| formula | space group | system | functional | remark | calculated widest band gap in the vicinity of the Fermi level [eV] | calculated energy gap between occupied and unoccupied states [eV] |
|---|---|---|---|---|---|---|
| ordered Hg0.2Zn0.8S | Cm | As on the S site (As_{S}) (site 3 of 5), 1/15 substitution | PBEsol+D3 | - | 0.657 | 0.000 |
| ordered Ge0.25Si0.75 | P3m1 | neutral Si-on-Ge antisite defect (Si_{Ge}), cell size N_atoms = 36 | DFT-HSE06 | doubtful: the step to a band edge, which was taken from another method's bands, may not hold here | 1.126 | 1.126 |